Simulation summary

r2SCAN meta-GGA run on monoclinic GaZnAgTe3 [Cm, #8] finished: theoretical Kane energy of the transition across the least direct gap = 1.75 eV
r2SCAN+rVV10 run on monoclinic TeSe5 [C2, #5] finished: theoretical Kane energy of the transition across the least direct gap = 1.53 eV, theoretical height of the onset of absorption above the band gap = 0.13 eV
r2SCAN meta-GGA run on hexagonal AlInO3 [P6_3/mmc, #194] finished: theoretical Kane energy of the transition across the least direct gap = 3.08 eV
r2SCAN+U run on A-site-ordered perovskite Sn4Cu3SrO12 finished: theoretical Kane energy of the transition across the least direct gap = 0.00 eV, theoretical height of the onset of absorption above the band gap = 0.82 eV, birefringence at 589 nm = 0.000, refractive index at 589 nm = 2.26
r2SCAN+rVV10 run on tetragonal MgK2GeTe4 [I-42m, #121] finished: theoretical Kane energy of the transition across the least direct gap = 0.00 eV
r2SCAN+rVV10 run on monoclinic boron carbide [Cm, #8] finished: theoretical Kane energy of the transition across the least direct gap = 0.02 eV
r2SCAN+rVV10 run on SiTeS [P21/c] finished: theoretical Kane energy of the transition across the least direct gap = 0.04 eV
r2SCAN meta-GGA run on AuSiP [R3m], gap: own, wavelength: 589, thickness: 500 finished: theoretical Kane energy of the transition across the least direct gap = 4.19 eV
r2SCAN meta-GGA run on rhombohedral YLi3S3 [R-3, #148], gap: G0W0, wavelength: 193, thickness: 500 finished: theoretical Kane energy of the transition across the least direct gap = 0.03 eV
r2SCAN+U run on pseudobrookite cobalt dititanate, gap: HSE06, wavelength: 589, thickness: 500 finished: theoretical Kane energy of the transition across the least direct gap = 0.00 eV
r2SCAN meta-GGA run on hexagonal GaYO3 [P6_3cm, #185], gap: HSE06, wavelength: 589, thickness: 500 finished: theoretical Kane energy of the transition across the least direct gap = 0.00 eV
r2SCAN meta-GGA run on Y3VO6 [Ibca] finished: theoretical Kane energy of the transition across the least direct gap = 0.00 eV
r2SCAN meta-GGA run on monoclinic Al2Cu2Se3S [C2, #5] finished: theoretical Kane energy of the transition across the least direct gap = 1.61 eV
r2SCAN meta-GGA run on triclinic lithium cadmium borate [P-1, #2], gap: HSE06, wavelength: 589, thickness: 500 finished: theoretical Kane energy of the transition across the least direct gap = 0.00 eV
r2SCAN+U run on rhombohedral cuprous ferrite, gap: HSE06, wavelength: 589, thickness: 50 finished: theoretical Kane energy of the transition across the least direct gap = 0.30 eV
r2SCAN+U run on monoclinic V2FeO6 [C2/m, #12] finished: theoretical Kane energy of the transition across the least direct gap = 0.00 eV, theoretical height of the onset of absorption above the band gap = 0.30 eV, birefringence at 589 nm = 0.438, refractive index at 589 nm = 2.71